Formula	System	Functional	Remark	Result
CHOH* → HCO* + H* on the Al-terminated NiAl(100) surface	-	harmonic transition-state theory on optB88-vdW//rev-vdW-DF2	the same calculation in rev-vdW-DF2 missed its lab check on barriers	log₁₀ of the forward rate constant k_f (s⁻¹) at 200 °C 9.8; log₁₀ of the forward rate constant k_f (s⁻¹) at 300 °C 10.4; log₁₀ of the forward rate constant k_f (s⁻¹) at 400 °C 10.8; log10(k_rev/s⁻¹) at 300 °C, per site at unit coverages -4.7
Si2Cl6* scission to SiCl2SiCl3* + Cl* over Ni-terminated δ-phase Ni2Si (100) (lattice axes b < a < c) carrying 3.8 preadsorbed CO per nm²	1.05 nm² of surface per periodic cell	harmonic transition-state theory on r²SCAN+rVV10//rev-vdW-DF2	the same calculation in rev-vdW-DF2 missed its lab check on clean surfaces' barriers; the layer rearranges into a higher form than its reference, and a lower one may exist; DFT didn't follow the whole path; may be too fast, as any rise to the separated fragments isn't counted	log₁₀ of the forward rate constant k_f (s⁻¹) at 200 °C 6.8; log₁₀ of the forward rate constant k_f (s⁻¹) at 300 °C 7.6; log₁₀ of the forward rate constant k_f (s⁻¹) at 400 °C 8.2
transfer of one hydrogen atom from CoH(PF3)4* to the surface, leaving Co(PF3)4*, on Co/Si-terminated CoSi(100) with Si preadsorbed at an areal density of 14.1 nm⁻²	1.56 nm² of surface per periodic cell	harmonic transition-state theory on rev-vdW-DF2	this method missed its lab check on clean surfaces' barriers; the surface itself rearranges; may be too fast, as any rise to the separated fragments isn't counted	log₁₀ of the forward rate constant k_f (s⁻¹) at 200 °C 11.7; log₁₀ of the forward rate constant k_f (s⁻¹) at 300 °C 12.0; log₁₀ of the forward rate constant k_f (s⁻¹) at 400 °C 12.2; log10 of the reaction probability per incident gas molecule at 300 °C -0.5
Cl transfer from adsorbed SiCl3F to the Si/Ti-terminated C54-TiSi2(131) surface (unit cell with a < b < c) to give SiCl2F* and Cl*	-	harmonic transition-state theory on rev-vdW-DF2	this method missed its lab check on barriers	log₁₀ of the forward rate constant k_f (s⁻¹) at 200 °C 10.1; log₁₀ of the forward rate constant k_f (s⁻¹) at 300 °C 10.5; log₁₀ of the forward rate constant k_f (s⁻¹) at 400 °C 10.9; log10(k_rev/s⁻¹) at 300 °C, per site at unit coverages -11.3; log10 of the reaction probability per incident gas molecule at 300 °C -0.2